Computed values

finite-field PBEsol gives those unreacted O-H bonds that were held in place (3 per cell) around the step O-Hf(C5H5)(OH)2* + H2O → O-Hf(OH)3* + CpH (earlier: HfCp(NMe2)3 binds at O-H and loses NMe2 as HNMe2, then H2O replaces the grafted group's NMe2 with OH, releasing HNMe2 (twice)) on (101)-oriented alpha-cristobalite SiO2 with 4.9 Q3 Si-OH surface sites per nm² (1.6 nm² surface cell) (remark: not checked against measurements; the product may have lower forms; each bond is taken as a local mode) a total IR int. of their str. modes (after step, out-of-plane E-field) of 19 km/mol.